Simulation summary

ωB97M-V/SMD//B3LYP-D4 with no outer waters gives aqueous [Al(OH)2(H2O)3]⁺ (trigonal bipyramidal, singlet) an Al–OH Wiberg bond index (min) of 0.64, a largest Al–hydroxide Wiberg bond order of 0.65, a smallest Al–O(water) Wiberg bond index (WBI) of 0.32 and a maximum aluminum–water bond order (Wiberg) of 0.37.